Computed values

Calculations on an In atom (neighbours O at 2.05, 2.08, 2.10 and 2.24 Å; nearest metal Ga at 2.94 Å; 2.4 Å from the defect) at an O vacancy (charge +1; the missing O was bonded to 2 In and 1 Ga; nearest metals In at 1.1 Å, In at 2.4 Å, Ga at 2.9 Å, Ga at 3.3 Å and Zn at 3.7 Å) in non-crystalline InGaZnO4 formed by cooling at 270 kelvin per picosecond with HSE06 on r2SCAN geometries (remark: not checked against measurements; a learned potential made the glass; the structure isn't a minimum in HSE06; this method's Ga and In couplings were 30 to 70% too small in two measured radicals; the isotropic part lacks core polarization; this form is never the stable one in HSE06) yield a Fermi contact term for ¹¹⁵In of 1169 MHz, a ¹¹⁵In A-tensor principal value (smallest by absolute value) of 1112 MHz, an intermediate-magnitude principal value of the ¹¹⁵In hyperfine tensor of 1114 MHz and a largest-magnitude principal value of the ¹¹⁵In hyperfine tensor of 1280 MHz.